DFT results

monoclinic Cs₂NiTe₂ (C2) by r2SCAN+rVV10 => G 5 GPa, E 13 GPa
monoclinic Cd₂Mg₂SeTe₃ (C2) by Boltzmann equation in r2SCAN+rVV10 => relative coherence contribution to the lattice thermal conductivity at 300 K (BTE, r2SCAN) 1.50 %, max-to-min anisotropy ratio of the phonon thermal conductivity at 300 K from r²SCAN BTE calculations 1.10, lowest principal lattice thermal conductivity at 300 K from the phonon Boltzmann equation with r2SCAN force constants 3.78 W/(m K), mean phonon Γ/ω at 300 K (r2SCAN BTE) 1.50 %, r2SCAN BTE lattice thermal conductivity at 300 K, averaged over x, y and z 4.02 W/(m K)
monoclinic AlBS₃ (C2/m) by DFT-r2SCAN => magnetic moment per atom 0.00 Bohr magnetons per atom
rhombohedral B₂BeO₄ (R3̄) by r2SCAN, at 300 K with vibrations => r2SCAN volume at 300 K including vibrational effects 7.19 Å³ per atom
hexagonal tungsten disilicide (P6₂22) by DFT-HSE06 => calculated smallest direct band-gap energy Eg,dir 1.14 eV
monoclinic Se₂Te (P2/c) by DFT-HSE06 => calculated band gap 1.36 eV
orthorhombic Cs₇Cu₇O₁₆ (Cmcm) by r2SCAN+U => bulk modulus 19 GPa
Zn2InOF5 (Cmmm) by r2SCAN+rVV10 => calculated band gap 2.21 eV